First-principles data

| crystal | symmetry | system | theory | result |
|---|---|---|---|---|
| SnPbSTe | Pmn21 | on the lattice of SnCdSTe | rev-vdW-DF2 | mean distance to the nearest neighbour 2.828 Å; mean distance from the Pb site to its 3 nearest neighbours 2.808 Å |
| Ti<sub>3</sub>PtAl<sub>4</sub> | Pm, #6 | on the lattice of Ti3PtSi4 | DFT (PBEsol) | mean distance to the nearest neighbour 2.493 Å; mean distance from the Al site to its 9 nearest neighbours 2.568 Å |
| Co<sub>2</sub>NiSi<sub>6</sub> | P-3m1, #164 | -1.5% biaxial strain in the (0001) plane, other dimensions held | DFT (PBEsol) | mean distance to the nearest neighbour 2.266 Å; shortest distance from Si to its first shell of neighbours 2.251 Å; longest distance from Si to its first shell of neighbours 2.642 Å |
| BiAlO<sub>3</sub> | R3m, #160 | on the lattice of BiFeO3 | DFT (PBE) | mean distance to the nearest neighbour 1.962 Å; mean distance from the Al site to its 6 nearest neighbours 2.047 Å |
| Ag<sub>2</sub>AuSn | P3m1, #156 | on the lattice of Ag2CuSn | DFT (r2SCAN) | mean distance to the nearest neighbour 2.804 Å; mean distance from the Au site to its 12 nearest neighbours 2.952 Å |
| InGaAsSb | R3m, #160 | on the lattice of InAlAsSb | DFT (PBE) | mean distance to the nearest neighbour 2.639 Å; mean distance from the Ga site to its 4 nearest neighbours 2.629 Å |
| NiRu | R-3m, #166 | on the lattice of NiCu | DFT (PBEsol) | mean distance to the nearest neighbour 2.472 Å; mean distance from the Ru site to its 12 nearest neighbours 2.478 Å |
| WMoSe4 | - | sheet, +3% biaxial strain in its plane | DFT (r2SCAN) | mean distance to the nearest neighbour 2.553 Å; height between the outermost atoms 3.255 Å; shortest distance from Mo to its first shell of neighbours 2.557 Å; longest distance from Mo to its first shell of neighbours 2.565 Å |
| Fe<sub>3</sub>Rh | Fm-3m, #225 | on the lattice of Fe3Al | DFT (PBEsol) | mean distance to the nearest neighbour 2.452 Å; mean distance from the Rh site to its 8 nearest neighbours 2.452 Å |
| ZrMo<sub>3</sub>N<sub>4</sub> | P-3m1, #164 | +3.38% shear strain between [1-100] and [0001] | DFT (r2SCAN) | mean distance to the nearest neighbour 2.158 Å; shortest distance from Mo to its first shell of neighbours 2.143 Å; longest distance from Mo to its first shell of neighbours 2.237 Å |
| Sn<sub>3</sub>BrI<sub>5</sub> | P3m1, #156 | on the lattice of Ge3BrI5 | rVV10 | mean distance to the nearest neighbour 3.122 Å; mean distance from the Sn site to its 6 nearest neighbours 3.133 Å |
| ZrGeSb | P4/nmm, #129 | +1.5% shear strain between [100] and [001] | DFT (PBEsol) | mean distance to the nearest neighbour 2.812 Å; shortest distance from Zr to its first shell of neighbours 2.842 Å; longest distance from Zr to its first shell of neighbours 3.099 Å |
| Zn<sub>2</sub>PBr | P3m1, #156 | on the lattice of Zn2PCl | r2SCAN+D3(BJ) | mean distance to the nearest neighbour 2.328 Å; mean distance from the Br site to its 3 nearest neighbours 2.599 Å |
| Ni<sub>15</sub>Al<sub>4</sub>Ge | P4/mmm, #123 | +0.75% shear strain between [110] and [001] | DFT (PBEsol) | mean distance to the nearest neighbour 2.480 Å; shortest distance from Al to its first shell of neighbours 2.479 Å; longest distance from Al to its first shell of neighbours 2.506 Å |
| Cs<sub>2</sub>Ge<sub>2</sub>Cl<sub>3</sub>Br<sub>3</sub> | Cm, #8 | +0.75% shear strain between [001] and [010] | DFT-LDA | mean distance to the nearest neighbour 2.759 Å; shortest distance from Cs to its first shell of neighbours 3.598 Å; longest distance from Cs to its first shell of neighbours 3.861 Å |
| Ni3PdSi4 | Pm | +2.4% uniaxial strain along [010], other dimensions held | DFT (PBEsol) | mean distance to the nearest neighbour 2.311 Å; shortest distance from Si to its first shell of neighbours 2.248 Å; longest distance from Si to its first shell of neighbours 2.799 Å |